fluorinated (1̄11) facet of m-ZrO₂ carrying 18.0 F per square nanometre, reaction Zr* + 4 F* + 3 Sn(acac)2(g) → Zr vacancy + ZrF(acac)3(g) + 3 SnF(acac)(g) at a top Zr atom (originally bonded to 6 F; already out on the surface, 6.4 Å from its lattice site), 1.33 nm² cell of a rebuilt version of the surface
functional: rev-vdW-DF2//r2SCAN+rVV10
remark: r2SCAN+rVV10 missed its lab check on which materials etch; the surface has many rebuilt forms, and lower ones may exist; the surface is metastable, as it has a lower form
net reaction energy per atom removed: 1.32 eV